Calculated properties

PBEsol gives ZnO (at 2 GPa) a lowest Γ-point phonon frequency excluding acoustic modes (imaginary reported as negative) of 92.48 1/cm, a lattice thermal conductivity at 300 K, averaged over x, y and z of 46.55 W/mK, an in-plane (⊥ c) lattice thermal conductivity at 300 K of 43.67 W/mK, a c-axis lattice thermal conductivity at 300 K of 52.31 W/mK and a κ_l,avg (300 K, no isotope scattering) of 52.16 W/mK. When ZnO (P63mc) at ambient pressure is measured, the thermal conductivity is 54 W/(m K) (single crystal, along c, 300 K). When ZnO (wurtzite, P63mc) at ambient pressure is measured, the thermal conductivity is 0.54 W/(cm K) (approximate value) and the thermal conductivity is 60 W/(m K) (in the basal plane).
PBEsol gives trigonal Ag2H [P-3m1] a density ρ of 9.945 g/cm3, an average nearest-neighbor distance of 2.119 Å, an a of 2.920 Å, a lattice constant c of 4.901 Å and an average distance from the H site to its 6 nearest neighbors of 2.119 Å.
PBEsol gives hcp Mg [P6_3/mmc] a c-axis resistivity scaling figure of merit (ρ_0λ) of 8.999 10⁻¹⁶ Ω m².
LDA predicts that trigonal BeCdZnTe3 [P3m1] has a m_h* (harmonic average over directions) of 0.247 m0.
PBEsol predicts that cooperite (PtS) (-4.5% biaxial strain in the (001) plane, other dimensions held) has an E_strained − E_unstrained of 71.88 meV atom⁻¹ and a mean in-plane stress σ_∥ (positive = tensile) of -15.32 GPa.
PBEsol predicts that clausthalite (PbSe) (-1% biaxial strain in the (111) plane) (remark: without LO-TO splitting) has a highest-frequency Γ mode without LO–TO splitting of 57 1/cm. Measurements on unstrained PbSe (Fm-3m) find a zone-centre TO phonon of 44 cm⁻¹ (300 K).
rev-vdW-DF2 predicts that CuAu-ordered GaAlAs2 [P-4m2] (+2.4% biaxial strain in the (110) plane) has an E_strained − E_unstrained of 8.244 meV atom⁻¹ and a mean in-plane stress σ_∥ (positive = tensile) of 2.342 GPa.
GW (G0W0@PBE) gives AgScO2 [P63/mmc] a calculated minimum direct energy gap of 4.075 eV.